First-principles data

Rb2ICl [Amm2] by PET-OMAD-S (machine-learned potential) → speed of sound (shear waves, polycrystal) 1.297 km s⁻¹, elastic Debye temperature θ_D 124.7 K